Computed values

PET-MAD-S 1.6 (machine-learned potential) predicts that tantalum pentoxide (Cmmm) (remark: without LO-TO splitting) has a maximum zone-center phonon frequency (no LO-TO splitting) of 819 cm^-1.

PBEsol gives Al2LiRh (Fm-3m) (under biaxial strain of +2% in the (001) plane) (remark: without LO-TO splitting) a maximum zone-center phonon frequency (no LO-TO splitting) of 451 cm^-1.

r2SCAN predicts that molybdenum diboride (P63/mmc) (remark: without LO-TO splitting) has a maximum zone-center phonon frequency (no LO-TO splitting) of 768 cm^-1.

In experiments on Cu2O (Pn-3m), the highest zone-centre phonon is 79 meV (Γ4- (Γ15-) mode). PBEsol gives cuprite (cuprous oxide) (remark: without LO-TO splitting) a maximum zone-center phonon frequency (no LO-TO splitting) of 665 cm^-1.

PET-OMat-S (machine-learned potential) gives Mo2N4WZr (P-3m1) (remark: without LO-TO splitting) a maximum zone-center phonon frequency (no LO-TO splitting) of 794 cm^-1.

SevenNet-0 (machine-learned potential) predicts that Al3Ga2N6Sc (C2/m) (remark: without LO-TO splitting) has a maximum zone-center phonon frequency (no LO-TO splitting) of 769 cm^-1.

Stillinger-Weber (force field) predicts that ordered ZnSe0.5Te0.5 (Pm) (remark: without LO-TO splitting) has a maximum zone-center phonon frequency (no LO-TO splitting) of 319 cm^-1.

PET-MAD-S 1.6+D3(BJ) (machine-learned potential) predicts that GaIn3S2Se2 (P3m1) (remark: without LO-TO splitting) has a maximum zone-center phonon frequency (no LO-TO splitting) of 296 cm^-1.

EAM (force field) gives Mg3Ni8Pd (P-4m2) (remark: without LO-TO splitting) a maximum zone-center phonon frequency (no LO-TO splitting) of 329 cm^-1.

PBE predicts that Ag2CdSn (P3m1) (remark: without LO-TO splitting) has a maximum zone-center phonon frequency (no LO-TO splitting) of 142 cm^-1.

LDA gives AuBiIP (R3m) (remark: without LO-TO splitting) a maximum zone-center phonon frequency (no LO-TO splitting) of 234 cm^-1.

PET-OMAD-S (machine-learned potential) gives GaInPSb (R3m) (under biaxial strain of -1% in the (0001) plane) (remark: without LO-TO splitting) a maximum zone-center phonon frequency (no LO-TO splitting) of 333 cm^-1.